r²SCAN shifted to the HSE06 gap gives Cu3MoO9S (space group Pnma) a direct absorption onset at α = 1 μm⁻¹ of 3.59 eV, a calculated absorption onset relative to the band gap of 0.04 eV, a direct absorption onset at α = 10 μm⁻¹ of 3.96 eV, an absorption coefficient at 589 nm from direct transitions of 0.00 per μm and an ideal PCE at 0.5 μm absorber thickness (direct transitions only) of 0.9 %. r2SCAN meta-GGA gives SnAgMg2 (space group P21/m) a volume-normalized absorption cross section of a small nanosphere in water (400–700 nm) of 11 μm²/μm³ and a volume-normalized absorption cross section of a small nanosphere in water (700–1350 nm) of 4.3 μm²/μm³. r²SCAN+U gives V4Ce3CaO16 (space group P-4m2) a formation energy per atom of -3.1 eV atom⁻¹. r²SCAN+rVV10 predicts that CsAs2Se3 (space group Pnma) has a cell volume per atom of 31 Å^3/atom. r²SCAN+rVV10 gives C13H11Cl2N (space group P-1) a Cl 3p orbital occupancy per atom of 5.1 and a normalized first moment of the occupied Cl 3p projected density of states about the VBM of -3.17 eV. r2SCAN meta-GGA gives Mn2Pr2O3Se2 (space group I4/mmm) a nearest-neighbour Mn–O distance of 2.04 Å, a nearest-neighbour Pr–O distance of 2.37 Å and a nearest-neighbour Mn–Se distance of 2.80 Å. r2SCAN meta-GGA gives Rh2FeAl (space group Fm-3m) a nearest-neighbour Rh–Al distance of 2.59 Å and a nearest-neighbour Rh–Fe distance of 2.59 Å. r2SCAN meta-GGA predicts that NaRbTeO4 (space group P63) has a distance to the convex hull of 74 meV per atom, a cohesive energy of 3.67 eV atom⁻¹, a density ρ of 3.36 g/cm^3 and a formation energy per atom including spin-orbit coupling of -1.456 eV atom⁻¹. r²SCAN+rVV10 predicts that TlCsTe2 (space group I4/mcm) has a normalized first moment of the occupied Te 5s projected density of states about the VBM of -10.16 eV, a Te 5p orbital occupancy per atom of 4.5 and a normalized first moment of the occupied Te 5p projected density of states about the VBM of -1.31 eV. r2SCAN meta-GGA predicts that CuHf2As (space group P21/m) has an average Bader volume of Hf of 15.2 Å^3, an average Bader volume of Cu of 17.5 Å^3 and an average Bader volume of As of 21.6 Å^3. HSE06 hybrid DFT gives Al2YbSi2O8 (space group P-3c1) a calculated minimum direct band gap of 2.36 eV, a calculated band gap including spin-orbit coupling of 1.69 eV and a calculated lowest direct bandgap including spin-orbit interaction of 1.69 eV. r2SCAN meta-GGA gives PtPdNi2Ge2 (space group P4mm) a Fermi-level DOS including spin-orbit effects of 0.18 per eV per atom. r2SCAN meta-GGA predicts that Sc2SbSe (space group P4/mmm) has a B0 of 77 GPa. r2SCAN meta-GGA predicts that Rh12Sr2As7 (space group P-6) has a Rh 4d orbital occupancy per atom of 8.3, a DOS-weighted average of E − EF over occupied Rh 4d states of -2.83 eV, an As 4s orbital occupancy per atom of 1.6, a DOS-weighted average of E − EF over occupied As 4s states of -12.52 eV, an As 4p orbital occupancy per atom of 3.5 and a DOS-weighted average of E − EF over occupied As 4p states of -5.04 eV. r2SCAN meta-GGA gives URh2Ge2 (space group P4/nmm) a modulus of rigidity (G) of 44.2 GPa, an elastic modulus of 121 GPa, a lateral contraction ratio ν of 0.37, a density ρ of 11 g/cm^3, a bulk modulus of 152 GPa and an AU of 0.18. r²SCAN+U+rVV10 gives Mn2SrCsI8 (space group P-3) a Mn magnetic moment of 4.43 μ_B.